Simulation summary

Within DFT (r2SCAN), an isolated 1.04 nm thick (0001) slab of Pt2Al3 (P-3m1, trigonal) (10 atomic planes, Al termination top and bottom, bulk-truncated d_12(Al–Pt) = 0.97 Å, 300 K, I ∥ [11-20]) (remark: not checked against measurements) is found to have a ballistic conductance per unit width at E − E_F = -0.2 eV of 6.91 G₀/nm, a ballistic conductance per unit width at E − E_F = -0.1 eV of 6.62 G₀/nm, a ballistic conductance per unit width at E − E_F = +0.1 eV of 5.62 G₀/nm and a ballistic conductance per unit width at E − E_F = +0.2 eV of 5.31 G₀/nm.
EtOH adsorbed on α-quartz SiO2(10-10) with 7.6 vicinal silanols per nm² (molecular adsorbate, areal density 0.76 nm⁻²) was studied in r²SCAN+rVV10, where its Q_Bader(adsorbate), net equals 0.04 e and its ΔE_vac on adsorption equals -0.28 eV.
Within harmonic transition-state theory on rev-vdW-DF2, dissociation of adsorbed Al(C2H5)3 into adsorbed Al(C2H5)2 and C2H5 on Al/Cu-terminated η2-CuAl(001) (axis setting b < c < a) (remark: this method missed its lab check on barriers; the saddle has no imaginary mode on a rigid slab) is found to have a decadic logarithm of the forward rate coefficient in s⁻¹ at 200 °C of 11.9, a decadic logarithm of the forward rate coefficient in s⁻¹ at 300 °C of 11.9, a decadic logarithm of the forward rate coefficient in s⁻¹ at 400 °C of 12.0, a log₁₀(k_−1/s⁻¹), reverse step, per site with θ = 1 for each reacting adsorbate, T = 300 °C of 8.1 and a log10 of the fraction of gas-phase collisions with the surface that lead to reaction at 300 °C of 0.0.
A surface Si atom (bonded to 3 N, and to F of the adsorbate; 0.4 Å below the adsorbate-free surface's top heavy atom) beside reacted BF3 (split into BF2 (on N and Si) and F (on Si)) on bare β-Si3N4 (0001) surface (adsorbed at an areal density of 0.67/nm²) was studied in r²SCAN on r²SCAN+rVV10 geometries (remark: the surface is metastable, as it has a lower form; other products may be lower), where its ground-state QTAIM charge of Si equals 3.05 e and its net Bader charge of the core-ionized silicon atom, core-hole charge included equals 2.99 e.
polar orthorhombic (Pca21) HfO2 with Ce on 12.5% of the cation sites (clamped to the polar phase's (001) plane at +2% biaxial strain, in its own lowest orientation, one quasi-random Hf28Ce4O64 cell) was studied in DFT-LDA (remark: not checked against measurements), where its smallest pseudocubic lattice constant equals 4.966 Å, its b_pc (a_pc ≤ b_pc ≤ c_pc) equals 5.133 Å and its largest of the three pseudocubic cell lengths equals 5.322 Å.
Within r²SCAN+rVV10, a gain peak (mostly the C-H stretch of CH3 bonded to N; the lower in wavenumber of 2 such) in the infrared difference spectrum (after less before, reacting groups only, field normal to the surface, 20 cm-1 line width) of the step Hf(NMe2)4 → Hf(NMe2)3* + NMe2* on bare (0001)-oriented Ru (lateral cell size 1.0 nm²) (remark: not checked against measurements; the product may have lower forms) is found to have an IR intensity gain per cell, expressed as a single line of equal peak height of 87 km/mol.
Within PBEsol on HSE06 geometries, the Sn–N complex (Sn_Hf–N_i) in monoclinic HfO2 (P21/c, monoclinic) (charge 0, spin 1/2, about C1 symmetry, nucleus: Hf with 6 O at 2.03 to 2.23 Å and 1 N at 2.41 Å, 2.41 Å from the atom with the most spin) is found to have a Voronoi atomic spin population ρ of 0.029 electrons.
a free-standing wurtzite (P6_3mc) ZnO(0001) slab with 6 cation layers (2×2 slab, Cl⁻ on the positive side and H⁺ on the negative side, each at a coverage of 1 per 36 Å²) was studied in PBEsol on r²SCAN+rVV10 geometries (remark: not checked against measurements; unsure, as the film's gap is nearly or fully closed in r2SCAN+rVV10; includes the effect of the field from its faces' net charge; the bare film is only metastable), where its total-energy change per pair of compensating surface charges, relative to the bare film, with HCl consumed (negative if favored) equals -4.208 eV.